First-principles data

With LDA (VWN), we obtain for GeBiSb3Te7 (P3m1) a calculated smallest valence-to-conduction band gap at the same k-point of 0.285 eV.
Calculations on MgCd2S3 (P63mc) (at 4.5 GPa) with HSE06@PBE yield a calculated smallest valence-to-conduction band gap at the same k-point of 2.754 eV.